TiAlN2(001) [rock salt (100)]/Sr3BiN(110) Schottky contact by r2SCAN+rVV10 with HSE06 band edges (remark: this method failed a lab check: a barrier's change between two metals on one substrate) => Schottky barrier Φp 0.13 eV
a-Ti0.8Ba0.2O1.8 gate dielectric on GaN by r2SCAN with hybrid band edges (remark: a learned potential made the glass; this method missed its lab check) => barrier height for holes going from the semiconductor to the insulator 0.964 eV
cubic TaN(100)/LaAsTe(101) Schottky contact by r2SCAN+rVV10 with HSE06 band edges (remark: this method failed a lab check: a barrier's change between two metals on one substrate) => Schottky barrier Φp 0.27 eV
a-Ti0.8Ga0.2O1.63N0.18 gate dielectric on GaN by r2SCAN with hybrid band edges (remark: a learned potential made the glass; this method missed its lab check) => barrier height for holes going from the semiconductor to the insulator 0.509 eV